Calculated properties

Task: estimate the r2SCAN result for V2O5 (space group Pbam).
Answer: strongest infrared line 542 cm-1, strongest infrared line's intensity 6249 km/mol, total infrared intensity 15483 km/mol and highest polar longitudinal frequency 1051 cm-1

Q: What does r²SCAN+rVV10 and r²SCAN give for Na2S·5H2O (space group Cmcm)?
A: The strongest infrared line is 3354 cm-1, the strongest infrared line's intensity is 6639 km/mol, the total infrared intensity is 19339 km/mol and the highest polar longitudinal frequency is 3582 cm-1.

Q: What does r²SCAN and PBEsol+U give for Sr2Cu2CoO2Se2 (space group I4/mmm)?
A: The strongest infrared line is 287 cm-1, the strongest infrared line's intensity is 1697 km/mol, the total infrared intensity is 4013 km/mol and the highest polar longitudinal frequency is 518 cm-1.

Task: estimate the r2SCAN result for KNO3 (space group R3m).
Answer: strongest infrared line 1373 cm-1, strongest infrared line's intensity 1826 km/mol, total infrared intensity 2029 km/mol and highest polar longitudinal frequency 1465 cm-1

Task: estimate the r²SCAN+rVV10 and r²SCAN result for SbSe2 (space group C2/m).
Answer: strongest infrared line 37 cm-1, strongest infrared line's intensity 572 km/mol, total infrared intensity 1152 km/mol and highest polar longitudinal frequency 230 cm-1

Task: estimate the r²SCAN+rVV10 and r²SCAN result for La5InSe8 (space group I-4).
Answer: strongest infrared line 124 cm-1, strongest infrared line's intensity 1373 km/mol, total infrared intensity 4681 km/mol and highest polar longitudinal frequency 207 cm-1

Q: What does r2SCAN give for scheelite-type LiBiF4?
A: The strongest infrared line is 194 cm-1, the strongest infrared line's intensity is 735 km/mol, the total infrared intensity is 2260 km/mol and the highest polar longitudinal frequency is 551 cm-1.

Task: estimate the r2SCAN result for Pb3Ga10GeO20 (space group C2/m).
Answer: strongest infrared line 566 cm-1, strongest infrared line's intensity 2167 km/mol, total infrared intensity 22411 km/mol and highest polar longitudinal frequency 802 cm-1

Q: What does r²SCAN+U and HSE06 give for Na3Ni(CO3)(PO4) (space group P21/m)?
A: The strongest infrared line is 1551 cm-1, the strongest infrared line's intensity is 1192 km/mol, the total infrared intensity is 6810 km/mol and the highest polar longitudinal frequency is 1608 cm-1.

Task: estimate the r²SCAN+rVV10 and r²SCAN result for AlGeTe3 (space group P-31m).
Answer: strongest infrared line 204 cm-1, strongest infrared line's intensity 1156 km/mol, total infrared intensity 1373 km/mol and highest polar longitudinal frequency 301 cm-1

Task: estimate the r²SCAN+rVV10 and r²SCAN result for Cs2HgO2 (space group I4/mmm).
Answer: strongest infrared line 617 cm-1, strongest infrared line's intensity 904 km/mol, total infrared intensity 1468 km/mol and highest polar longitudinal frequency 686 cm-1

Q: What does r2SCAN give for YScO3 (space group Ibca)?
A: The strongest infrared line is 405 cm-1, the strongest infrared line's intensity is 676 km/mol, the total infrared intensity is 4806 km/mol and the highest polar longitudinal frequency is 679 cm-1.

Q: What does r²SCAN+U and HSE06 give for La4MgMo2O12 (space group P-1)?
A: The strongest infrared line is 578 cm-1, the strongest infrared line's intensity is 1869 km/mol, the total infrared intensity is 20215 km/mol and the highest polar longitudinal frequency is 737 cm-1.

Q: What does r²SCAN+rVV10 and r²SCAN give for SrYAgTeSe2 (space group Cmcm)?
A: The strongest infrared line is 132 cm-1, the strongest infrared line's intensity is 512 km/mol, the total infrared intensity is 1310 km/mol and the highest polar longitudinal frequency is 211 cm-1.

Q: What does r²SCAN+rVV10 and r²SCAN give for KZnAs (space group P63/mmc)?
A: The strongest infrared line is 245 cm-1, the strongest infrared line's intensity is 423 km/mol, the total infrared intensity is 537 km/mol and the highest polar longitudinal frequency is 272 cm-1.

Task: estimate the r²SCAN+rVV10 and r²SCAN result for MgCd3Se4 (space group P-43m).
Answer: strongest infrared line 282 cm-1, strongest infrared line's intensity 608 km/mol, total infrared intensity 1480 km/mol and highest polar longitudinal frequency 299 cm-1

Q: What does r²SCAN+U+rVV10 and HSE06 give for scacchite (MnCl2) (space group R-3m)?
A: The strongest infrared line is 180 cm-1, the strongest infrared line's intensity is 410 km/mol, the total infrared intensity is 482 km/mol and the highest polar longitudinal frequency is 290 cm-1.

Task: estimate the r²SCAN+U and HSE06 result for Mn2VSbO6 (space group P21/c).
Answer: strongest infrared line 426 cm-1, strongest infrared line's intensity 1105 km/mol, total infrared intensity 8336 km/mol and highest polar longitudinal frequency 751 cm-1

Task: estimate the r2SCAN result for YF3 (space group P-3c1).
Answer: strongest infrared line 203 cm-1, strongest infrared line's intensity 281 km/mol, total infrared intensity 1295 km/mol and highest polar longitudinal frequency 503 cm-1

Q: What does r2SCAN give for K3Sn(HF2)F6 (space group C2/c)?
A: The strongest infrared line is 1551 cm-1, the strongest infrared line's intensity is 3702 km/mol, the total infrared intensity is 5896 km/mol and the highest polar longitudinal frequency is 1698 cm-1.

Task: estimate the r2SCAN result for Bi14O16(SeO4)5 (space group C2).
Answer: strongest infrared line 869 cm-1, strongest infrared line's intensity 3444 km/mol, total infrared intensity 47893 km/mol and highest polar longitudinal frequency 910 cm-1

Q: What does r²SCAN and HSE06 give for AuAlCr4S8 (space group F-43m)?
A: The strongest infrared line is 402 cm-1, the strongest infrared line's intensity is 2184 km/mol, the total infrared intensity is 4244 km/mol and the highest polar longitudinal frequency is 428 cm-1.

Q: What does r2SCAN give for double perovskite Ca2InSbO6?
A: The strongest infrared line is 398 cm-1, the strongest infrared line's intensity is 991 km/mol, the total infrared intensity is 7208 km/mol and the highest polar longitudinal frequency is 726 cm-1.

Q: What does r²SCAN+rVV10 and r²SCAN give for Tl4PbTe3 (space group I4/mcm)?
A: The strongest infrared line is 43 cm-1, the strongest infrared line's intensity is 1061 km/mol, the total infrared intensity is 2444 km/mol and the highest polar longitudinal frequency is 107 cm-1.

Q: What does r2SCAN give for K2Ca2(CO3)3 (space group R3)?
A: The strongest infrared line is 1444 cm-1, the strongest infrared line's intensity is 3196 km/mol, the total infrared intensity is 9934 km/mol and the highest polar longitudinal frequency is 1531 cm-1.

Task: estimate the r2SCAN result for RbAg3S2 (space group C2/m).
Answer: strongest infrared line 143 cm-1, strongest infrared line's intensity 396 km/mol, total infrared intensity 986 km/mol and highest polar longitudinal frequency 270 cm-1

Q: What does r2SCAN give for Sr3(BO3)As (space group P63/mmc)?
A: The strongest infrared line is 1247 cm-1, the strongest infrared line's intensity is 3122 km/mol, the total infrared intensity is 5391 km/mol and the highest polar longitudinal frequency is 1291 cm-1.

Q: What does r2SCAN give for NdS2 (space group P21/c)?
A: The strongest infrared line is 208 cm-1, the strongest infrared line's intensity is 348 km/mol, the total infrared intensity is 1275 km/mol and the highest polar longitudinal frequency is 306 cm-1.

Task: estimate the r²SCAN+rVV10 and r²SCAN result for Na2Pt(OH)6 (space group P-3).
Answer: strongest infrared line 3538 cm-1, strongest infrared line's intensity 4455 km/mol, total infrared intensity 8834 km/mol and highest polar longitudinal frequency 3611 cm-1

Q: What does r2SCAN give for Ca2BiNbO6 (space group Cmc21)?
A: The strongest infrared line is 698 cm-1, the strongest infrared line's intensity is 1213 km/mol, the total infrared intensity is 7286 km/mol and the highest polar longitudinal frequency is 843 cm-1.

Q: What does r²SCAN+rVV10 and r²SCAN give for BiSbTe3 (space group R3m)?
A: The strongest infrared line is 64 cm-1, the strongest infrared line's intensity is 3024 km/mol, the total infrared intensity is 3376 km/mol and the highest polar longitudinal frequency is 166 cm-1.

Q: What does r²SCAN+U and HSE06 give for NiV3O8 (space group C2)?
A: The strongest infrared line is 764 cm-1, the strongest infrared line's intensity is 4439 km/mol, the total infrared intensity is 16674 km/mol and the highest polar longitudinal frequency is 1014 cm-1.